{"formula": "Ag2BeS4Si", "sg": "P1, No. 1", "xc": "r2SCAN", "V/N [Å^3/atom]": 19}
{"formula": "Ta2HfSiC4", "sg": "P3m1", "xc": "r2SCAN", "density [g/cm3]": 9.453, "average nearest-neighbor distance ⟨dNN⟩ [Å]": 2.014, "lattice parameter along the a axis [Å]": 3.420, "unit-cell edge length c [Å]": 10.69, "average Hf-site bond length (4 nearest neighbors) [Å]": 2.138}
{"formula": "Ge4H6Cl10Si4", "sg": "P-1", "xc": "GLLB-SC", "remark": "doubtful", "mh* (harmonic average over directions) [m_e]": 3.066}
{"formula": "MgPb3S4", "sg": "P4/mmm, No. 123", "xc": "HLE16", "effective mass of electrons [m_e]": 0.25}
{"formula": "CoNbRh2", "sg": "P4/mmm, No. 123", "xc": "r2SCAN", "Debye temperature (elastic) [K]": 512.9}
{"formula": "C6H4S4", "sg": "P-1, No. 2", "case": "external pressure of 2 GPa", "xc": "PET-OMat-S+D3(BJ) (machine-learned potential)", "lowest optical phonon frequency at Γ (imaginary shown as negative) [cm^-1]": 13.33}
{"formula": "ordered ZnGeP0.5As1.5", "sg": "Amm2, No. 38", "xc": "PET-OMat-S (machine-learned potential)", "transverse acoustic velocity vT in polycrystalline form [km s⁻¹]": 2.523, "Debye temperature (elastic) [K]": 294.4}
{"formula": "CaIn2O4", "sg": "I4/mmm, No. 139", "lab value": "CaIn2O4 (Pnma): band gap = 3.2 eV (powder, approximate, RuO2-loaded photocatalyst)", "xc": "HSE06+D3(BJ)", "theoretical E_gap [eV]": 1.9}